{"compound": "SbSiTe3", "space_group": "R-3", "system": "holes", "method": "r2SCAN + spin-orbit coupling", "remark": "The undoped crystal's own electrons and holes change the coefficient by 10 μV/K or more up to 10¹⁸ per cm³ at 600 K and up to 10¹⁹ at 900 K, and the second set's often at heavier doping and lower temperature too. Those values hang on the gap, and on giving electrons and holes the same relaxation time. r2SCAN usually makes a gap too narrow. HSE06 gives these bands a gap of 0.66 eV", "highest power factor normalised by the relaxation time at 300 K [×10¹⁰ W/(m K² s)]": 7.1, "highest power factor normalised by the relaxation time at 600 K [×10¹⁰ W/(m K² s)]": 20, "highest power factor normalised by the relaxation time at 900 K [×10¹⁰ W/(m K² s)]": 35}
{"compound": "SrMg2As2", "space_group": "P-3m1", "system": "hole carriers", "method": "HSE06 + spin-orbit coupling", "highest power factor normalised by the relaxation time at 300 K [×10¹⁰ W/(m K² s)]": 5.9, "highest power factor normalised by the relaxation time at 600 K [×10¹⁰ W/(m K² s)]": 21, "highest power factor normalised by the relaxation time at 900 K [×10¹⁰ W/(m K² s)]": 42}
{"compound": "Ag2CdSnSe3S", "space_group": "Cm", "system": "holes", "method": "HSE06 + spin-orbit coupling", "highest power factor normalised by the relaxation time at 300 K [×10¹⁰ W/(m K² s)]": 13, "highest power factor normalised by the relaxation time at 600 K [×10¹⁰ W/(m K² s)]": 37, "highest power factor normalised by the relaxation time at 900 K [×10¹⁰ W/(m K² s)]": 61}
{"compound": "Cd4OF6", "space_group": "P42/nmc", "system": "n-type carriers", "method": "r2SCAN + spin-orbit coupling", "highest power factor normalised by the relaxation time at 300 K [×10¹⁰ W/(m K² s)]": 2.5, "highest power factor normalised by the relaxation time at 600 K [×10¹⁰ W/(m K² s)]": 7.0, "highest power factor normalised by the relaxation time at 900 K [×10¹⁰ W/(m K² s)]": 13}
{"compound": "Ca3MgO4", "space_group": "Cmmm", "system": "holes", "method": "r2SCAN + spin-orbit coupling", "highest power factor normalised by the relaxation time at 300 K [×10¹⁰ W/(m K² s)]": 18, "highest power factor normalised by the relaxation time at 600 K [×10¹⁰ W/(m K² s)]": 49, "highest power factor normalised by the relaxation time at 900 K [×10¹⁰ W/(m K² s)]": 72}
{"compound": "RbLiS", "space_group": "P4/nmm", "system": "hole carriers", "method": "HSE06 + spin-orbit coupling", "highest power factor normalised by the relaxation time at 300 K [×10¹⁰ W/(m K² s)]": 15, "highest power factor normalised by the relaxation time at 600 K [×10¹⁰ W/(m K² s)]": 36, "highest power factor normalised by the relaxation time at 900 K [×10¹⁰ W/(m K² s)]": 52}
{"compound": "cubic SrTiO3", "space_group": "Pm-3m", "system": "electrons", "method": "HSE06 + spin-orbit coupling", "highest power factor normalised by the relaxation time at 300 K [×10¹⁰ W/(m K² s)]": 22, "highest power factor normalised by the relaxation time at 600 K [×10¹⁰ W/(m K² s)]": 65, "highest power factor normalised by the relaxation time at 900 K [×10¹⁰ W/(m K² s)]": 110}
{"compound": "cubic antiperovskite Sr3SnO", "system": "hole carriers", "method": "HSE06 + spin-orbit coupling", "highest power factor normalised by the relaxation time at 300 K [×10¹⁰ W/(m K² s)]": 2.2, "highest power factor normalised by the relaxation time at 600 K [×10¹⁰ W/(m K² s)]": 8.7, "highest power factor normalised by the relaxation time at 900 K [×10¹⁰ W/(m K² s)]": 19}
{"compound": "BiGaTeO6", "space_group": "P312", "system": "n-type carriers", "method": "HSE06 + spin-orbit coupling", "peak thermoelectric power factor per relaxation time at 300 K for a thermopower magnitude of 100 μV/K or more [×10¹⁰ W/(m K² s)]": 4.8}
{"compound": "Tl2WO4 (thallium(I) tungstate)", "space_group": "P-3m1", "system": "n-type carriers", "method": "r2SCAN + spin-orbit coupling", "highest power factor normalised by the relaxation time at 300 K [×10¹⁰ W/(m K² s)]": 18, "highest power factor normalised by the relaxation time at 600 K [×10¹⁰ W/(m K² s)]": 25, "highest power factor normalised by the relaxation time at 900 K [×10¹⁰ W/(m K² s)]": 29}
{"compound": "ferroelectric LiTaO3", "space_group": "R3c", "system": "electrons", "method": "HSE06 + spin-orbit coupling", "highest power factor normalised by the relaxation time at 300 K [×10¹⁰ W/(m K² s)]": 31, "highest power factor normalised by the relaxation time at 600 K [×10¹⁰ W/(m K² s)]": 67, "highest power factor normalised by the relaxation time at 900 K [×10¹⁰ W/(m K² s)]": 89}
{"compound": "Zn3O(SO4)2 (zinc oxysulfate)", "space_group": "P21/m", "system": "hole carriers", "method": "r2SCAN + spin-orbit coupling", "highest power factor normalised by the relaxation time at 300 K [×10¹⁰ W/(m K² s)]": 6.2, "highest power factor normalised by the relaxation time at 600 K [×10¹⁰ W/(m K² s)]": 10, "highest power factor normalised by the relaxation time at 900 K [×10¹⁰ W/(m K² s)]": 12}
{"compound": "hexagonal La2O2S", "space_group": "P-3m1", "system": "electrons", "method": "r2SCAN + spin-orbit coupling", "highest power factor normalised by the relaxation time at 300 K [×10¹⁰ W/(m K² s)]": 17, "highest power factor normalised by the relaxation time at 600 K [×10¹⁰ W/(m K² s)]": 39, "highest power factor normalised by the relaxation time at 900 K [×10¹⁰ W/(m K² s)]": 53}
{"compound": "CuInSeS", "space_group": "Cc", "system": "electrons", "method": "r2SCAN + spin-orbit coupling", "remark": "The undoped crystal's own electrons and holes change the coefficient by 10 μV/K or more up to 10¹⁸ per cm³ at 600 K and up to 10¹⁹ at 900 K, and the second set's often at heavier doping and lower temperature too. Those values hang on the gap, and on giving electrons and holes the same relaxation time. r2SCAN usually makes a gap too narrow. HSE06 gives these bands a gap of 1.00 eV", "highest power factor normalised by the relaxation time at 300 K [×10¹⁰ W/(m K² s)]": 0.92, "highest power factor normalised by the relaxation time at 600 K [×10¹⁰ W/(m K² s)]": 2.7, "highest power factor normalised by the relaxation time at 900 K [×10¹⁰ W/(m K² s)]": 5.2}
{"compound": "Li2PdO2", "space_group": "Immm", "system": "hole carriers", "method": "HSE06 + spin-orbit coupling", "highest power factor normalised by the relaxation time at 300 K [×10¹⁰ W/(m K² s)]": 31, "highest power factor normalised by the relaxation time at 600 K [×10¹⁰ W/(m K² s)]": 57, "highest power factor normalised by the relaxation time at 900 K [×10¹⁰ W/(m K² s)]": 73}
{"compound": "Bi2Ge2O7", "space_group": "C2/m", "system": "hole carriers", "method": "r2SCAN + spin-orbit coupling", "highest power factor normalised by the relaxation time at 300 K [×10¹⁰ W/(m K² s)]": 8.2, "highest power factor normalised by the relaxation time at 600 K [×10¹⁰ W/(m K² s)]": 21, "highest power factor normalised by the relaxation time at 900 K [×10¹⁰ W/(m K² s)]": 33}